{"formula": "Hf24CrSi15", "sg": "Imm2, orthorhombic", "xc": "r²SCAN", "magnetic moment per atom [μB per atom]": 0.06}
{"formula": "LiInGe2O6", "sg": "C2/c, monoclinic", "xc": "r²SCAN", "magnetic moment per atom [μB per atom]": 0.00}